amorphous Ni54Al36C10, melt-quenched by DFT (PBEsol) (remark: some light atoms bonded to each other; not fully relaxed; a learned potential made the glass) → minimum C–C interatomic distance 1.38 Å, shortest C–Al distance 2.03 Å, shortest C–Ni distance 1.81 Å, minimum Al–Al interatomic distance 2.51 Å, shortest Al–Ni distance 2.26 Å, minimum Ni–Ni interatomic distance 2.26 Å
non-crystalline Ti72Al18C10, quenched from the melt by DFT (PBEsol) (remark: a learned potential made the glass) → minimum C–C interatomic distance 2.70 Å, shortest C–Al distance 2.03 Å, shortest C–Ti distance 1.97 Å, minimum Al–Al interatomic distance 2.49 Å, shortest Al–Ti distance 2.53 Å, minimum Ti–Ti interatomic distance 2.34 Å